Task: estimate the PET-OMat-S (machine-learned potential) result for an In$_\text{Ag}$ center (site 1 of 2) in 4H-elemental silver (No. 194) (1-in-36 replacement).
Answer: substitution energy -0.40 eV

Q: What does DFT (PBEsol) give for a Ti$_\text{In}$ center in ordered In$_{0.25}$Al$_{0.75}$N (No. 156) (1-in-4 replacement)?
A: The substitution energy is -2.70 eV.

Q: What does PET-MAD-S 1.6 (machine-learned potential) give for a Cd$_\text{Mg}$ center in AgMg$_{2}$ (No. 139) (1-in-18 replacement)?
A: The substitution energy is -0.03 eV.

Q: What does DFT-LDA give for Mn substituting for Co in CoAl6 (I4/mmm) (1 in 5) (remark: doubtful: it includes the strain energy of another functional's geometry)?
A: The substitution energy is 1.00 eV.

Task: estimate the DFT (PBE) result for a S$_\text{Cl}$ center in ClMg$_{2}$P (No. 160) (+1.2% biaxial strain in the (0001) plane (indexed on the ordered cell), 1 in 7).
Answer: substitution energy 0.25 eV

Q: What does DFT (PBE) give for C substituting for N in Ge3N4 (I-43d) (1 in 16) (remark: doubtful: it includes the strain energy of another functional's geometry)?
A: The substitution energy is 2.08 eV.

Task: estimate the DFT (PBE) result for an As$_\text{S}$ center (next to 3 Ta) in MoS$_{2}$Se$_{2}$Ta (No. 156) (1-in-8 replacement) (remark: doubtful: it includes the strain energy of another functional's geometry).
Answer: substitution energy 2.20 eV

Task: estimate the DFT (PBEsol) result for a C$_\text{As}$ center (next to 3 Mg and 1 Sn) in As$_{2}$MgSn (No. 160) (1-in-14 replacement).
Answer: substitution energy 2.60 eV

Q: What does r²SCAN+rVV10 give for V substituting for Nb in HfNbS4 (P-3m1) (1 in 4) (remark: doubtful)?
A: The substitution energy is 0.22 eV.

Q: What does MACE-MPA-0 (machine-learned potential) give for a Sn$_\text{Si}$ center in GeSiTi (No. 22) (1-in-12 replacement)?
A: The substitution energy is 0.91 eV.

Task: estimate the DFT (PBEsol) result for an As$_\text{Sn}$ center (site 1 of 2) in ordered Sn$_{0.25}$Ge$_{0.75}$ (No. 31) (1-in-8 replacement).
Answer: substitution energy 0.25 eV

Q: What does PET-OMat-S+D3(BJ) (machine-learned potential) give for a Se$_\text{Cl}$ center (site 4 of 4) in BBa$_{2}$Cl$_{17}$Zr$_{6}$ (No. 87) (1-in-17 replacement)?
A: The substitution energy is 2.22 eV.

Q: What does DFT (PBE) give for a Ru$_\text{Nb}$ center in rhombohedral potassium niobium oxide (1-in-7 replacement)?
A: The substitution energy is 7.00 eV.

Q: What does PET-OMat-S (machine-learned potential) give for a Sb$_\text{Cd}$ center in α-cadmium sulphate (No. 31) (1-in-4 replacement)?
A: The substitution energy is 2.01 eV.

Q: What does r²SCAN+SOC give for Sr substituting for La in alpha-ThSi2-type LaSi2 (I41/amd) (1 in 10) (remark: doubtful: it includes the strain energy of another functional's geometry)?
A: The substitution energy is 0.84 eV.

Task: estimate the DFT (PBEsol) result for Ge substituting for P in In4PAs2Sb (P3m1) (1 in 4).
Answer: substitution energy 0.76 eV

Q: What does DFT (PBE) give for a N$_\text{C}$ center (site 8 of 8) in C$_{2}$SiTi (No. 156) (1-in-24 replacement)?
A: The substitution energy is -2.66 eV.

Task: estimate the BLYP result for a Cu$_\text{Co}$ center (site 1 of 2) in Co$_{2}$IrNiSi$_{4}$ (No. 6) (1-in-8 replacement) (remark: doubtful: it includes the strain energy of another functional's geometry).
Answer: substitution energy 1.02 eV

Q: What does DFT (PBE) give for an As$_\text{Te}$ center (site 6 of 6) in Cd$_{5}$Mg$_{3}$Se$_{2}$Te$_{6}$ (No. 8) (1-in-18 replacement) (remark: doubtful: it includes the strain energy of another functional's geometry)?
A: The substitution energy is 1.51 eV.

Task: estimate the DFT (PBEsol) result for Ga substituting for Zn (site 4 of 4) in BeZn4SeTe4 (Cm) (1 in 12).
Answer: substitution energy 1.18 eV

Task: estimate the DFT (PBE) result for As substituting for S in wurtzite ZnS (P63mc) (1 in 18).
Answer: substitution energy 2.58 eV

Q: What does DFT (PBE) give for a Si$_\text{As}$ center (next to 3 Al and 1 Ga) in Al$_{2}$As$_{2}$Ga$_{3}$P$_{3}$ (No. 8) (1-in-6 replacement)?
A: The substitution energy is 1.94 eV.

Q: What does SevenNet-0 (machine-learned potential) give for a Mo$_\text{Hf}$ center in CHfNZr (No. 156) (1-in-9 replacement)?
A: The substitution energy is 2.43 eV.

Task: estimate the DFT (PBEsol) result for Sb substituting for Sn (next to 4 Sn) in Sn5Ge3Si2 (Cm) (1 in 15).
Answer: substitution energy 0.26 eV

Q: What does SCAN give for a H$_\text{N}$ center (next to 3 Hf and 3 Zr) in CHfN$_{2}$Zr$_{2}$ (No. 156) (1-in-8 replacement) (remark: doubtful: it includes the strain energy of another functional's geometry)?
A: The substitution energy is 3.18 eV.

Q: What does r2SCAN meta-GGA give for a Br$_\text{Se}$ center in HfSiSe (hafnium silicon selenide) (No. 129) (-1% (001) epitaxial strain, dopant fraction 1/16) (remark: doubtful: it relaxed to a cell whose proportions differ from the given one's by over 8%)?
A: The substitution energy is 0.48 eV.

Task: estimate the MACE-MPA-0 (machine-learned potential) result for an Ag$_\text{Pb}$ center (next to 2 S and 4 Se) in ordered PbS$_{0.5}$Se$_{0.5}$ (No. 99) (1-in-16 replacement).
Answer: substitution energy 1.01 eV

Q: What does SevenNet-l3i5 (machine-learned potential) give for a Nb$_\text{Ti}$ center in TiAl (titanium aluminide) (No. 12) (1-in-18 replacement)?
A: The substitution energy is 0.12 eV.

Q: What does PET-OMAD-S (machine-learned potential) give for Sn substituting for Cd in CdZn2O3 (P3m1) (1 in 4)?
A: The substitution energy is -0.49 eV.

Task: estimate the DFT (PBEsol) result for an Au$_\text{Pd}$ center in MnP-type palladium monosilicide (1-in-16 replacement).
Answer: substitution energy 1.45 eV

Task: estimate the DFT-LDA result for a Cd$_\text{Mg}$ center in MgPPd$_{5}$ (No. 123) (1-in-4 replacement) (remark: doubtful: it includes the strain energy of another functional's geometry).
Answer: substitution energy 1.05 eV

Task: estimate the PBE+D3(BJ) result for a P$_\text{S}$ center (next to 3 Pt) in PtS$_{2}$Se$_{2}$Sn (No. 156) (1-in-8 replacement).
Answer: substitution energy 0.66 eV